Task: estimate the LAK on r²SCAN geometries result for an In atom (bonded to 7 O at 2.03 to 2.59 Å) in amorphous In-Ga-Zn oxide (In:Ga:Zn = 3:2:1) (defect-free, quenched sample 4) (remark: such values missed their lab check, which had only other elements; a learned potential made the glass).
Answer: ¹¹⁵In quadrupolar coupling constant C_Q -279 MHz

Task: estimate the GGA-PBEsol result for monoclinic (P21/c) ZrO2 where Y and Gd occupy 3.12% and 3.12% of the cation sites and compensating vacancies occupy 1.56% of the O sites (zero external stress, random alloy modelled by one Zr30YGdO63 SQS) (remark: not checked against measurements).
Answer: mean high-frequency relative permittivity 5.20

Q: What does HSE06 ΔSCF on r²SCAN geometries give for a Zn atom (neighbours O at 1.91, 1.94 and 1.96 Å; H at 1.67 Å; nearest metal Zn at 2.76 Å; 1.67 Å from the defect) at interstitial H (charge -1; as H on metal; nearest metals Zn at 1.7 Å, Zn at 1.7 Å, Zn at 1.9 Å, Zn at 3.1 Å and Zn at 3.2 Å) in amorphous indium zinc oxide with an atomic In:Zn ratio of 1:5 (remark: not checked against measurements; a learned potential made the glass; usually not the lowest form at this charge; without the cell's charged background, about 0.2 eV higher per unit of positive charge)?
A: The E_B(Zn 2p) − ⟨E_B(Zn 2p, defect-free film)⟩ is 0.48 eV.

Q: What does HSE06 ΔSCF on r²SCAN+rVV10 geometries give for a Si atom (in SiH2; bonded to 2 H, and to N and Si of the surface) of reacted Si2H6 (split into SiH2 (on N and Si), H (on Si) and SiH3 (on N and Si)) on bare (0001) face of beta-Si3N4 (surface coverage 0.67 nm⁻²) (remark: its lab check passed, but had no case like this; the surface is metastable, as it has a lower form; other products may be lower)?
A: The Si 2p3/2 core-level binding energy (CLBE, from the surface's pre-adsorption vacuum level, aligned to one measured peak) is 106.28 eV and the Si 2p3/2 binding energy shift relative to the substrate peak is -0.54 eV.

Q: What does HSE06+rVV10 on r²SCAN+rVV10 geometries give for Zr single atom + V_Se(top) in free-standing 1H-MoSe2 monolayer (remark: the same calculation in r2SCAN+rVV10 missed its lab check; the highest hop lies on one face, not in the crossing)?
A: The E_TS (through-sheet penetration, free atom = 0) is -2.92 eV and the E_TS for penetration vs. adatom on the pristine sheet is -0.35 eV.

Q: What does r²SCAN+rVV10 give for the band of the antisymmetric deformation of CH3 bonded to three Mo (the higher in wavenumber of 2 such; one mode per cell) at the reacting site after the step InMe3 → InMe2* + Me* on clean Mo(110) (supercell cross-section 1.1 nm²) (remark: such values missed their lab check in r2SCAN+rVV10; the product may have lower forms)?
A: The ν̃_harm is 1338 cm^-1 and the harmonic vibrational frequency upon H-to-D isotopic substitution is 970 cm^-1.

Task: estimate the r²SCAN result for B on Si's site at the Frank partial of vacancy type in Si (Fd-3m) (Burgers vector 1/3⟨111⟩, line along ⟨110⟩, fault plane (111), core structure: 5/7 ring, with every atom fourfold, one defect per 15.4 Å of line) (remark: this method missed its lab check).
Answer: binding energy to the dislocation (positive = attractive) at a Fermi level 0.15 eV above the VBM 0.74 eV and binding energy to the dislocation (positive = attractive) at a Fermi level 0.54 eV above the VBM 0.74 eV

Q: What does r²SCAN give for an O atom (bonded to 3 Ga; 3.52 Å from the defect) at an O vacancy (charge +2; the missing O was bonded to 2 Ga; nearest metals Ga at 2.7 Å, Ga at 2.7 Å, Ga at 2.9 Å, Ga at 2.9 Å and Ga at 3.4 Å) in amorphous indium gallium oxide with an atomic In:Ga ratio of 1:5 (remark: not checked against measurements; a learned potential made the glass; includes a lasting rearrangement of the glass; without the cell's charged background, about 0.2 eV higher per unit of positive charge; with the core hole its sign may differ)?
A: The O 1s binding energy shift without final-state effects, relative to the O average in the defect-free film is -0.04 eV and the O 1s binding energy shift without final-state effects, relative to the same atom in the absence of the defect is -0.22 eV.

Task: estimate the PBEsol on HSE06 geometries result for a pair made of a fluorine-for-oxygen substitution and a fluorine-for-oxygen substitution (FO–FO) in rutile (titanium dioxide) (charge +1, spin 1/2, about C1 symmetry, nucleus: O with 3 Ti at 1.88 to 2.03 Å, 2.03 Å from the atom with the most spin) (remark: this charge is never the stable one).
Answer: Fermi contact hyperfine coupling a_iso of ¹⁷O 3.84 MHz, electron–nuclear dipolar coupling constant T for ¹⁷O (A∥ = A_iso + 2T) -1.74 MHz and local spin population from Voronoi analysis 0.010 electrons

Task: estimate the r²SCAN+rVV10 result for one Ca atom on free-standing monolayer 1T-PtSe2 with one Pt vacancy (where it lands from below) (remark: the atom pulls one of the sheet's from its place).
Answer: Bader charge of Ca 1.49 e, Hirshfeld spin moment of Ca 0.00 μ_B, M_tot 0.0 μ_B, shortest Ca–Se interatomic distance 2.80 Å and shortest Ca–Pt interatomic distance 3.16 Å

Task: estimate the r²SCAN+rVV10 result for arsenic in an interstitial position (As_i) in galena (lead sulfide) (Fm-3m) (remark: the guest may have taken a host atom's site).
Answer: Bader charge on As for defect charge state q = +3 0.78 e

Q: What does GGA-PBEsol give for a single Mn adatom on Ti(0001) (remark: the same calculation in r2SCAN+rVV10 missed its lab check on barriers; a lower route may have been missed; the program warned about an electronic state; functionals disagree on its spin)?
A: The adatom migration barrier for hopping in the most favorable direction is 0.136 eV.

Q: What does HSE give for an adatom of Te on free-standing monolayer 2H-WSe2 (remark: depends on the cell's size; such values missed their lab check)?
A: The transition level ε(+1/0) measured from the VBM is -0.26 eV, the donor ionization energy (+1/0) is 2.34 eV and the vacuum-referenced (+1/0) charge transition level is -5.73 eV.

Task: estimate the PBEsol + Boltzmann transport result for Nb5B6 (Cmmm) (with b the longer of the a and b axes) (remark: the same calculation in r2SCAN missed its lab check).
Answer: a-axis electron mean free path at 295 K, ρλ/ρ_ph 11.5 nm, electron mean free path λ along b at 295 K, from the ρλ product and the phonon-limited resistivity 10.9 nm, c-axis electron mean free path at 295 K, ρλ/ρ_ph 10.9 nm, a-axis electron mean free path at 295 K (current-weighted average) 12.3 nm, current-weighted electron MFP along b at 295 K 11.7 nm and current-weighted electron MFP along c at 295 K 11.9 nm

Q: What does optB88-vdW//rev-vdW-DF2 give for the reaction Ni(CH2CHCH2)(Cp)* → Ni(CH2CHCH2)* + (Cp)* on Al-terminated NiAl(100) (remark: the same calculation in rev-vdW-DF2 missed its lab check)?
A: The activation energy from the adsorbed reactant is 0.18 eV and the saddle-point energy with respect to the gaseous reactant is -3.60 eV.

Q: What does r²SCAN+rVV10 give for a surface Al atom (bonded to 3 N and F; 1.8 Å below the adsorbate-free surface's top heavy atom; one of 2 alike) beside reacted HBr (split into Br (on Al) and H (on F)) on AlN(0001), with three F for every four top Al atoms (coverage 1.00 per nm²) (remark: the slab has an unscreened polarization field; other products may be lower)?
A: The minimum Al–N bond length is 1.87 Å, the maximum Al–N bond length is 1.94 Å and the length of the Al–F bond is 1.94 Å.

Q: What does DD-PBE0 on HSE06 geometries give for a pair made of a niobium-for-hafnium substitution and a sulfur-for-oxygen substitution (NbHf–SO) in monoclinic hafnium oxide (P2_1/c) (charge state 0, total spin 1/2, O site with CN = 3 (avg. O–Hf 2.08 Å), point group ≈ C1)?
A: The integrated spin density summed over all Hf sites is 0.04 electrons, the integrated spin density summed over all Nb sites is 0.74 electrons, the integrated spin density summed over all O sites is 0.18 electrons and the integrated spin density summed over all S sites is 0.03 electrons.

Task: estimate the r²SCAN result for a hydrogen-for-phosphorus substitution (HP) in InAl3P4 (P-43m) (atomically ordered alloy).
Answer: Bader charge on H for defect charge state q = +2 -0.69 e, Bader charge on H for defect charge state q = 0 -0.83 e, Bader charge on H for defect charge state q = -1 -0.84 e and Bader charge on H for defect charge state q = -2 -0.77 e

Q: What does HSE06 on r²SCAN geometries give for an Co atom dissolved interstitially in amorphous GeS2 (midgap Fermi level) (remark: not checked against measurements; a learned potential made the glass; the guest binds to a flaw of the glass in some cells)?
A: The equilibrium charge state is 0.00 e.

Task: estimate the PBEsol ΔSCF on HSE06 geometries result for an O atom (bonded to 3 Al at 1.79 to 1.93 Å; 2.5 Å from the defect's centre; 4.6 Å into the amorphous Al2O3 from the interface) at an O vacancy (charge 0; 4.3 Å into the amorphous Al2O3 from the interface) in a stack of Al2O3 on (001)-oriented Si (remark: atoms' shifts narrowly missed their lab check; one small model of the interface).
Answer: ΔBE(O 1s) vs. the interior mean of defect-free amorphous Al2O3 -0.40 eV, O 1s core-level shift in the initial-state approximation, relative to the average for atoms inside the amorphous Al2O3 in the absence of the defect -0.01 eV and screening contribution to the O 1s binding-energy shift with respect to the average inside the a-Al2O3 without the defect -0.39 eV

Q: What does r²SCAN + T-matrix and Boltzmann transport give for iron in an interstitial position (Fe_i) in indium nitride (defect conc. 1E20/cm3, q = +2, 4 unpaired e⁻, excl. free-carrier scattering) (remark: this method missed its lab check on dopants that give free carriers; the defect's scattering is probably a little low; leaves out scattering by the defect's spin or reorientation)?
A: The mean inverse phonon lifetime at 0.5 THz from defect-induced force-constant changes alone is 0.011 ns⁻¹, the mean inverse phonon lifetime at 1 THz from defect-induced force-constant changes alone is 0.25 ns⁻¹, the mean inverse phonon lifetime at 1.5 THz from defect-induced force-constant changes alone is 1.9 ns⁻¹, the mean inverse phonon lifetime at 2 THz from defect-induced force-constant changes alone is 12 ns⁻¹, the mean inverse phonon lifetime at 3 THz from defect-induced force-constant changes alone is 81 ns⁻¹ and the mean inverse phonon lifetime at 4 THz from defect-induced force-constant changes alone is 81 ns⁻¹.

Task: estimate the rev-vdW-DF2 result for the reaction HfHCpCl2* → HfHCpCl* + Cl* on Hf/N-terminated HfN(100).
Answer: breaking Hf-Cl bond distance at the TS 3.42 Å, magnitude of the imaginary frequency at the transition state in the rigid-slab approximation 51 cm^-1, q_ads(TS), net Bader charge -0.98 e and change in forward activation energy on including zero-point energy -0.02 eV

Task: estimate the r²SCAN on HSE06 geometries result for a pair made of a nitrogen-for-oxygen substitution and a zinc-for-aluminum substitution (NO–ZnAl) in α-alumina (R-3c) (charge +1, spin 1/2, about C1 symmetry, nucleus: O with 1 N at 1.42 Å, 1 Zn at 1.97 Å and 2 Al at 1.99 to 2.16 Å, 1.42 Å from the atom with the most spin) (remark: this charge is never the stable one).
Answer: ¹⁷O quadrupole coupling constant -12.5 MHz and local spin population from Voronoi analysis 0.115 electrons

Task: estimate the rev-vdW-DF2//r²SCAN+rVV10 result for CH4 on fluorine-treated MgO(111), bridging F density 13.1 nm⁻² (adsorbed as the whole molecule, 1.09 per square nanometre) (remark: not checked against measurements).
Answer: adsorption energy, defined as E(adsorbate/surface) − E(surface) − E(free adsorbate) -0.09 eV